First-principles data

compound & space group & method & result \\
\hline
CoZnK$_2$F$_6$ & Fm$\bar{3}$m & r2SCAN+U shifted to the HSE06 gap & static index of refraction (electronic only) 1.49; optical permittivity ε$_{opt}$ 2.23; index of refraction at 589 nm 1.50; Abbe number 82; photon energy hν at the 1 per micron onset of direct absorption 6.67 eV; calculated absorption onset relative to the band gap 1.54 eV \\
Bi$_3$Mg$_7$N$_2$ & Cmmm & r2SCAN+rVV10 & DOS at the Fermi level 0.31 per eV per atom \\
Ag$_3$P$_2$S$_8$ & P$\bar{3}$m1 & r2SCAN+rVV10 & average QTAIM atomic volume of Ag 17.6 Å^3; average QTAIM atomic volume of P 9.9 Å^3; average QTAIM atomic volume of S 29.3 Å^3 \\
KFeTeO6 & P312 & r2SCAN+U & in-plane (ab) hole effective mass 7.9 m_0; m$_h$* along c 21 m_0 \\